Computed values

At the CCSD(T)//ωB97X-D3(BJ) level, O⁻ production by DEA to gas-phase IrO2I2 with IrOI2 as the neutral fragment (remark: not checked against measurements; some of this molecule's thresholds have a large triples correction) shows a thermodynamic threshold energy at 0 K of 2.07 eV.

At the CCSD(T)//ωB97X-D3(BJ) level, the gas-phase dissociative ionization e⁻ + GeMeCl2 → GeMeCl⁺ + Cl + 2 e⁻ (remark: not checked against measurements) shows a thermodynamic threshold energy at 0 K of 11.42 eV.

At the r2SCAN-D4//ωB97X-D3(BJ) level, the gas-phase dissociative electron attachment e⁻ + GaFBr2 → GaFBr + Br⁻ (remark: not checked against measurements) shows a thermodynamic threshold energy at 0 K of 0.18 eV.

According to CCSD(T)//ωB97X-D3(BJ), the gas-phase ion-pair formation e⁻ + SnMe2F2 → SnMeF2⁻ + CH3⁺ + e⁻ (remark: not checked against measurements) has a thermodynamic threshold energy at 0 K of 9.90 eV.

At the ωB97M-V//ωB97X-D3(BJ) level, the gas-phase dissociative electron attachment e⁻ + GaMePh → GaPh⁻ + CH3 (remark: not checked against measurements) shows a thermodynamic threshold energy at 0 K of 1.21 eV.

At the B2GP-PLYP-D3(BJ)//ωB97X-D3(BJ) level, the gas-phase dissociative ionization e⁻ + MgMeCl → MgCl⁺ + CH3 + 2 e⁻ (remark: not checked against measurements) shows a thermodynamic threshold energy at 0 K of 10.39 eV.

At the r2SCAN-D4//ωB97X-D3(BJ) level, the gas-phase dissociative ionization e⁻ + Hf(SMe)4 → Hf(SMe)3⁺ (rearranged) + SMe + 2 e⁻ (remark: not checked against measurements) shows a thermodynamic threshold energy at 0 K of 10.06 eV.

According to ωB97M-V//ωB97X-D3(BJ), the gas-phase ion-pair process e⁻ + MoO2(OH)2 → MoO2(OH)⁺ + OH⁻ + e⁻ (remark: not checked against measurements) has a thermodynamic threshold energy at 0 K of 11.87 eV.

At the CCSD(T)//ωB97X-D3(BJ) level, the gas-phase dissociative ionization e⁻ + MgH(NEtMe) → Mg(NEtMe)⁺ (rearranged) + H + 2 e⁻ (remark: not checked against measurements) shows a thermodynamic threshold energy at 0 K of 9.60 eV.

According to B2GP-PLYP-D3(BJ)//ωB97X-D3(BJ), the gas-phase dissociative ionization e⁻ + SbH2Ph → SbHPh⁺ + H + 2 e⁻ (remark: not checked against measurements) has a thermodynamic threshold energy at 0 K of 9.95 eV.

At the B2GP-PLYP-D3(BJ)//ωB97X-D3(BJ) level, the reaction SnO(OH)(g) + e⁻ → SnO⁻(g) + OH(g) (remark: not checked against measurements) shows a thermodynamic threshold energy at 0 K of 1.10 eV.

According to B2GP-PLYP-D3(BJ)//ωB97X-D3(BJ), the gas-phase DEA process e⁻ + Y(NH2) → Y + NH2⁻ (remark: not checked against measurements; an atom's spin-orbit lowering may be too small) has a thermodynamic threshold energy at 0 K of 3.67 eV.

At the ωB97M-V//ωB97X-D3(BJ) level, the reaction GaF2I(g) + e⁻ → GaFI⁺(g) + F(g) + 2e⁻ (remark: not checked against measurements) shows a thermodynamic threshold energy at 0 K of 13.17 eV.

At the CCSD(T)//ωB97X-D3(BJ) level, the gas-phase electron-impact dissociative ionization CrBr + e⁻ → Br⁺ + Cr + 2e⁻ (remark: not checked against measurements; includes a large, rough spin-orbit shift) shows a thermodynamic threshold energy at 0 K of 14.98 eV.

According to CCSD(T)//ωB97X-D3(BJ), the gas-phase dissociative electron attachment e⁻ + isoprene → CH3C(CH2)CHCH⁻ + H (parent molecule: 2-methyl-1,3-butadiene) (remark: not checked against measurements) has a thermodynamic threshold energy at 0 K of 3.65 eV.

At the PBE0-D3(BJ)//ωB97X-D3(BJ) level, the gas-phase dissociative electron attachment e⁻ + MoCp2Me2 → MoCp2Me⁻ + CH3 (remark: not checked against measurements) shows a thermodynamic threshold energy at 0 K of 1.12 eV.